r2SCAN run on Σ5 (210)[001] symmetric tilt CSL boundary in L1₂ Al3Sc with Sc substituted by Mg, one impurity atom per 1.12 nm² (remark: not checked against measurements) finished: impurity segregation energy at the most favourable site with respect to a substitutional lattice site in bulk Al3Sc (negative = exothermic) = -0.45 eV